1. AlO₄ScZn (space group R3m): DFT (PBE) V/N 11.1 Å^3/atom
2. yttrium oxide (Y₂O₃) (space group P4̄2₁c), +0.8% equibiaxial strain in (110): DFT (PBEsol) (remark: doubtful) direction-averaged hole mass mh (harmonic mean) 3.582 m_e
3. Hg₃S₂Se (space group C2): PBE+D3(BJ) E_f -0.21 eV per atom
4. B₆CaNi₁₂ (space group R3̄m): DFT (PBE) highest spin moment of any atom 0.000 Bohr magnetons
5. AgSnF6 (space group P-1): DFT (PBEsol) density of states within about 0.2 eV of the Fermi energy 0.612 states/eV per atom
6. fluorite-type Al2Cu (space group Fm-3m), +1% biaxial strain in the (111) plane: PET-MAD-S 1.6 (machine-learned potential) E_strained − E_unstrained 2.199 meV per atom, ⟨σ∥⟩ (tension positive) 2.196 GPa
7. O₄TiW (space group Cmmm), uniaxially strained by +3.6% along [100]: DFT-LDA V/N 10.7 Å^3/atom
8. MnFeAs (space group P4/nmm), +1.5% biaxial strain in the (001) plane: DFT (PBE) net magnetic moment μ 0.00 μB/atom
9. lonsdaleite (carbon) (space group P6₃/mmc), -2% equibiaxial strain in (0001): HSE06@PBE computed E_gap 4.13 eV [lab value: unstrained C (diamond, Fd-3m): band gap = 5.4 eV (0 K)]
10. Sc2AgCu (space group P4mm): DFT (PBEsol) (remark: without LO-TO splitting) highest phonon wavenumber at q = 0 (without LO–TO splitting) 223 cm-1
11. As₄CaMgZn₄ (space group P2/m), -1.2% equibiaxial strain in (001): PET-OMAD-S (machine-learned potential) (remark: without LO-TO splitting) highest phonon wavenumber at q = 0 (without LO–TO splitting) 243 cm-1
12. AlCu₂GaO₄ (space group P3̄m1), +2% equibiaxial strain in (0001): DFT (r2SCAN) V/N 10.7 Å^3/atom